Computed values

* reaction Rh(CH2CHCHCH2)(Cp)* + O* → Rh(CH2CHCHCH2)* + cyclo[CH(O)CHCHCHCH]* on Rh(211) precovered with 7.9 O per nm², 1.78 nm² surface supercell: optB88-vdW//rev-vdW-DF2 (remark: the same calculation in rev-vdW-DF2 missed its lab check on clean surfaces' barriers; the layer rearranges into a higher form than its reference, and a lower one may exist; the surface itself rearranges; only an estimate, as no saddle converged) reaction barrier referenced to the separately adsorbed reactants 3.93 eV